First-principles data

Ta₂TiSiC₄ (space group P3m1) was studied in PBEsol, where its elastic tensor component C33 equals 343.4 GPa, its elastic tensor component C44 equals 53.08 GPa, its Poisson's ratio ν_H in the Hill approximation equals 0.333, its polycrystalline longitudinal sound velocity equals 6.173 km/s, its speed of sound (shear waves, polycrystal) equals 3.086 km/s and its Debye temperature Θ_D from the average sound velocity equals 441.3 K.
ScZrZnCd (space group I4/mmm) was studied in PBEsol, where its elastic tensor component C33 equals 111.9 GPa, its elastic tensor component C44 equals 71.70 GPa, its Poisson's ratio ν_H in the Hill approximation equals 0.331, its polycrystalline longitudinal sound velocity equals 4.582 km/s, its speed of sound (shear waves, polycrystal) equals 2.301 km/s and its Debye temperature Θ_D from the average sound velocity equals 285.6 K.
Within PBEsol, BaCuSn (space group P4/nmm) is found to have an elastic tensor component C33 of 47.19 GPa, an elastic tensor component C44 of 7.05 GPa, an isotropically averaged Drude plasma energy of 3.285 eV, a ħω_p,ab of 3.952 eV, a Drude plasma frequency for light polarized along c of 1.074 eV and a directionally averaged resistivity–mean free path product of 19.77 10⁻¹⁶ Ω m².
Nb2CSb MAX phase (space group P63/mmc) was studied in PBEsol, where its elastic tensor component C33 equals 284.2 GPa, its elastic tensor component C44 equals 116.5 GPa, its Poisson's ratio ν_H in the Hill approximation equals 0.313, its polycrystalline longitudinal sound velocity equals 5.903 km/s, its speed of sound (shear waves, polycrystal) equals 3.082 km/s and its Debye temperature Θ_D from the average sound velocity equals 411.6 K.
Within PBEsol, NaAgF₂ (space group P6₃/mmc) is found to have an elastic tensor component C33 of 108.6 GPa, an elastic tensor component C44 of 9.37 GPa, a Poisson's ratio ν_H in the Hill approximation of 0.396, a polycrystalline longitudinal sound velocity of 3.882 km/s, a speed of sound (shear waves, polycrystal) of 1.613 km/s and a Debye temperature Θ_D from the average sound velocity of 230.2 K.
Al₃BN₂P₂ (space group P4̄m2) was studied in HISS, where its elastic tensor component C33 equals 239.9 GPa, its elastic tensor component C44 equals 146.0 GPa, its Poisson's ratio ν_H in the Hill approximation equals 0.229, its Vickers hardness (empirical model) equals 16.72 GPa, its polycrystalline longitudinal sound velocity equals 10.28 km/s and its speed of sound (shear waves, polycrystal) equals 6.098 km/s.
Y₂Pt₃PdSi₂ (space group P3m1) was studied in PBEsol, where its elastic tensor component C33 equals 188.8 GPa, its elastic tensor component C44 equals 64.31 GPa, its Poisson's ratio ν_H in the Hill approximation equals 0.326, its polycrystalline longitudinal sound velocity equals 4.562 km/s, its speed of sound (shear waves, polycrystal) equals 2.317 km/s and its Debye temperature Θ_D from the average sound velocity equals 296.9 K.
Within LDA, BaCd₂O₃ (space group P3̄m1) is found to have an elastic tensor component C33 of 182.7 GPa, an elastic tensor component C44 of 53.51 GPa, a Poisson's ratio ν_H in the Hill approximation of 0.346, a polycrystalline longitudinal sound velocity of 4.965 km/s, a speed of sound (shear waves, polycrystal) of 2.410 km/s and a Debye temperature Θ_D from the average sound velocity of 329.5 K.
Within PBEsol, Ag4NiAu (space group P4/mmm) is found to have an elastic tensor component C33 of 161.1 GPa, an elastic tensor component C44 of 61.82 GPa, a Poisson's ratio ν_H in the Hill approximation of 0.372, a polycrystalline longitudinal sound velocity of 3.984 km/s, a speed of sound (shear waves, polycrystal) of 1.799 km/s and a Debye temperature Θ_D from the average sound velocity of 241.7 K.
Within PBEsol, V₃Ta₂TiC₆ (space group P4mm) is found to have an elastic tensor component C33 of 654.1 GPa, an elastic tensor component C44 of 185.2 GPa, a Poisson's ratio ν_H in the Hill approximation of 0.217, a polycrystalline longitudinal sound velocity of 8.222 km/s, a speed of sound (shear waves, polycrystal) of 4.943 km/s and a Debye temperature Θ_D from the average sound velocity of 761.1 K.
Within PBEsol, Ta₅Mo₂ (space group R3̄m) is found to have an elastic tensor component C33 of 355.9 GPa, an elastic tensor component C44 of 75.27 GPa, a Poisson's ratio ν_H in the Hill approximation of 0.359, a polycrystalline longitudinal sound velocity of 4.559 km/s, a speed of sound (shear waves, polycrystal) of 2.141 km/s and a Debye temperature Θ_D from the average sound velocity of 279.7 K.
Within PBEsol, CaMoB₄ (space group P6/mmm) is found to have an elastic tensor component C33 of 369.8 GPa, an elastic tensor component C44 of 176.9 GPa, an isotropically averaged Drude plasma energy of 4.584 eV, a ħω_p,ab of 5.299 eV, a Drude plasma frequency for light polarized along c of 2.626 eV and a directionally averaged resistivity–mean free path product of 14.90 10⁻¹⁶ Ω m².
Within PBEsol, IrCu (space group P4mm) is found to have an elastic tensor component C33 of 256.9 GPa, an elastic tensor component C44 of 144.3 GPa, an isotropically averaged Drude plasma energy of 5.062 eV, a ħω_p,ab of 5.487 eV, a Drude plasma frequency for light polarized along c of 4.082 eV and a directionally averaged resistivity–mean free path product of 8.847 10⁻¹⁶ Ω m².
ScTi₃Ag₄ (space group I4mm) was studied in PBEsol, where its elastic tensor component C33 equals 148.2 GPa, its elastic tensor component C44 equals 82.87 GPa, its Poisson's ratio ν_H in the Hill approximation equals 0.309, its polycrystalline longitudinal sound velocity equals 4.975 km/s, its speed of sound (shear waves, polycrystal) equals 2.614 km/s and its Debye temperature Θ_D from the average sound velocity equals 337.9 K.
When BaTiO3 (P4mm) is measured, the Poisson's ratio is 0.325 (298 K), the longitudinal speed of sound is 5.65 km/s (293 K, sample density 5.5 g/cm3) and the transverse speed of sound is 3.03 km/s (density 5.5 g/cm3). rhombohedral BTO was studied in PBEsol, where its elastic tensor component C33 equals 253.2 GPa, its elastic tensor component C44 equals 45.13 GPa, its Poisson's ratio ν_H in the Hill approximation equals 0.292, its polycrystalline longitudinal sound velocity equals 5.780 km/s, its speed of sound (shear waves, polycrystal) equals 3.131 km/s and its Debye temperature Θ_D from the average sound velocity equals 445.9 K.
Within PBEsol, AlYZn₄ (space group P6/mmm) is found to have an elastic tensor component C33 of 131.5 GPa, an elastic tensor component C44 of 29.70 GPa, an isotropically averaged Drude plasma energy of 5.149 eV, a ħω_p,ab of 5.028 eV, a Drude plasma frequency for light polarized along c of 5.384 eV and a directionally averaged resistivity–mean free path product of 14.59 10⁻¹⁶ Ω m².